Computed values

h-BN (P6_3/mmc), Al–C complex (Al_B–C_B), at the measured lattice, charge 0, spin 1/2, about C1 symmetry, nucleus: B with 3 N at 1.45 Å, 2.48 Å from the atom with the most spin by r2SCAN on HSE06 geometries => ¹¹B quadrupolar coupling constant CQ 3.49 MHz, site spin magnetisation (Voronoi-cell integration) 0.030 electrons